DFT results

Within r2SCAN+U, Ni11V8O32 (P-1) is found to have a ΔEf of -1.84 eV per atom.